Computed values

formula & space group & system & experimental value & functional & computed band gap [eV] \\
\hline
Ba$_{2}$NiPdO$_{6}$ & P3m1 & - & - & HSE06 & 3.00 \\
Ag$_{2}$Ga$_{2}$STe$_{3}$ & P3m1 & - & - & HSEsol & 0.00 \\
Ag$_{2}$SiSe$_{3}$ & P2$_{1}$/c & - & - & r²SCAN50 & 4.34 \\
trigonal Br3K2Rb & P-3m1 & - & - & evGW@r²SCAN & 7.88 \\
HfZr2 & P6/mmm & -0.5% biaxial strain in the (0001) plane & unstrained HfZr2 (phase not stated): band gap 0 eV (a metal, no gap) & TM & 0.00 \\
Y3ScS6 & Cm & - & - & HSE06+D3(BJ) & 2.48 \\
monoclinic Br2Cl2Pt & P2/m & - & - & HSE12 & 1.88 \\
MgCuInSn & P3m1 & - & - & LDA & 0.00 \\
MgLaNi$_{2}$Ga$_{2}$ & P$\bar{3}$m1 & - & - & r²SCAN & 0.00 \\
Pb$_{3}$CdSnS$_{5}$ & R3m & +1% uniaxial deformation along [0001] & - & RS-DDH & 0.62 \\
PtB & P4/nmm & - & - & HSEsol & 0.00 \\
GaAl4N5 & I-4 & - & - & DD-PBE0 & 5.14 \\